hexagonal La2Ni3Ga (P-6m2, #187) by SevenNet-l3i5 (machine-learned potential) => lowest optical phonon at the zone centre (negative if imaginary) 55.97 cm⁻¹